HSE06 hybrid DFT run on bixbyite In2O3 (#206), silver-on-indium substitution, charge +1, spin 1/2, on the In site with 6 O at a mean 2.18 Å, about Ci symmetry, nucleus: In with 6 O at 2.13 to 2.28 Å, 3.37 Å from the atom with the most spin, mean of 2 alike (remark: the isotropic part lacks core polarization) finished: isotropic hyperfine coupling constant a_iso for ¹¹⁵In = -59.6 MHz, ¹¹⁵In anisotropic HF coupling A_aniso (A∥ = A_iso + 2A_aniso) = -0.74 MHz